N-doped amorphous Ga-Zn-O (one N_O, Ga:Zn = 2:1), at an O site originally bonded to Ga at 1.83 Å, Ga at 1.94 Å, Zn at 2.09 Å, Fermi level at the conduction band minimum, against ½N2 and ½O2 by hybrid DFT (HSE06) (remark: a learned potential made the glass; not checked against measurements, and a related check on crystals missed; a single hole may be bound too weakly; one site in one model) -> energy required to form the defect in charge state 0 4.84 eV
interstitial O2 molecule in 1:2:1 amorphous In-Ga-Zn oxide (ratio In:Ga:Zn), at a site beside a void where it rests at charge 0 as a triplet O2 molecule, with O bonded to In at 2.59 Å, and O bonded to In at 2.45 Å, Fermi level at the conduction band minimum, against O2 gas by HSE06 (relaxed in HSE06) (remark: a learned potential made the glass; not checked against measurements, and a related check on crystals missed; without dispersion; one site in one model; includes a lasting rearrangement of the glass) -> energy required to form the defect in charge state -1 -0.70 eV
interstitial O in amorphous InGaZnO4 (cooled at 270 K/ps), at a site where it rests at charge 0 as a peroxide ion, with O bonded to In at 2.18 Å, In at 2.21 Å, and O bonded to In at 2.11 Å, Fermi level at the conduction band minimum, against ½O2 by HSE06 (relaxed in HSE06) (remark: a learned potential made the glass; not checked against measurements, and a related check on crystals missed; one site in one model) -> energy required to form the defect in charge state 0 0.91 eV, energy required to form the defect in charge state -1 0.58 eV, energy required to form the defect in charge state -2 -0.91 eV
N-doped amorphous In-Zn-O (one N_O, In:Zn = 1:5), at an O site originally bonded to Zn at 1.94 Å, Zn at 1.96 Å, Zn at 1.96 Å, Zn at 2.03 Å, Fermi level at the conduction band minimum, against ½N2 and ½O2 by hybrid DFT (HSE06) (remark: a learned potential made the glass; not checked against measurements, and a related check on crystals missed; a single hole may be bound too weakly; one site in one model) -> energy required to form the defect in charge state 0 4.93 eV
C2 adsorbed on Si-terminated MnP-type RhSi(011) (axes b < a < c) by RPBE//rev-vdW-DF2 (remark: the same calculation in rev-vdW-DF2 missed its lab check) -> formation energy ΔEf with respect to gaseous CH4 and H2 5.00 eV
HCO on Co(0001) by r²SCAN+rVV10//rev-vdW-DF2 (remark: the same calculation in rev-vdW-DF2 missed its lab check) -> E_form (ref. CH4(g), H2O(g), H2(g)) 1.73 eV
atomic carbon adsorbed on ruthenium (0001) with oxygen preadsorbed at 11.8 atoms/nm², 1.02 nm² cell by optB88-vdW//rev-vdW-DF2 (remark: the same calculation in rev-vdW-DF2 missed its lab check on clean surfaces) -> formation energy ΔEf with respect to gaseous CH4 and H2 2.81 eV, adsorption energy difference from the bare surface (positive if weaker) 1.66 eV
self-trapped holes (a peroxide at charge +2) in amorphous In-Ga oxide (In:Ga = 2:1), on atoms within a few Å of an O site at the top of the valence band, originally bonded to In at 2.02 Å, In at 2.07 Å, In at 2.14 Å, Fermi level at the conduction band minimum, against the perfect film by hybrid DFT (HSE06) (remark: a learned potential made the glass; not checked against measurements, and a related check on crystals missed; one site in one model) -> energy required to form the defect in charge state +2 2.81 eV
near-interface O vacancy in SiO2/4H-SiC(1-100), 5.5 Å into the amorphous SiO2 from interface 2, at a site bonded to 2 Si, Fermi level at the VBM of 4H-SiC, against O2 molecules by HISS (remark: one site in one model; not checked against measurements) -> formation energy of the +2 charge state 4.18 eV, formation energy of the +1 charge state 5.62 eV, formation energy of the 0 charge state 5.85 eV
OC(O)C(O)O on Cu(111) by r²SCAN+rVV10//rev-vdW-DF2 (remark: the same calculation in rev-vdW-DF2 missed its lab check) -> E_form (ref. H2O(g), CH4(g), H2(g)) 4.64 eV
ring-C6 adsorbed on Al/Ni-terminated NiAl(110), ring-C6: a ring of bare carbon atoms by r²SCAN+rVV10//rev-vdW-DF2 (remark: the same calculation in rev-vdW-DF2 missed its lab check) -> formation energy ΔEf with respect to gaseous CH4 and H2 14.01 eV
Al(N(CH3)2)F adsorbed on Al/Ir-terminated IrAl(110) by rev-vdW-DF2 (remark: this method missed its lab check) -> formation energy relative to Al(s), CH4(g), NH3(g), HF(g) and H2(g) -2.22 eV
SiF(ads) on PtSi(011) (b < a < c setting) with outermost Si layer by optB88-vdW//rev-vdW-DF2 (remark: the same calculation in rev-vdW-DF2 missed its lab check) -> E_form (ref. HF(g), SiH4(g), H2(g)) -1.46 eV
an O vacancy near the interface of Hf0.5Zr0.5O2/SiO2 on Si(001), 0.1 Å into the amorphous Hf0.5Zr0.5O2 from interface 3, the second interface of SiO2 with Hf0.5Zr0.5O2, at a site bonded to 1 Si + 1 Zr, Fermi level at the VBM of Si, against O2 molecules by HISS (remark: one site in one model; a lower structure may be missing; not checked against measurements) -> formation energy of the +2 charge state 6.33 eV
AlH(CH3)* on Al-terminated RuAl(100) by rev-vdW-DF2 (remark: this method missed its lab check) -> ΔEf vs. Al(s) and CH4(g) 0.20 eV
CH3C(CH3)OH on W(110) by RPBE//rev-vdW-DF2 (remark: the same calculation in rev-vdW-DF2 missed its lab check) -> E_form (ref. CH4(g), H2O(g), H2(g)) 3.05 eV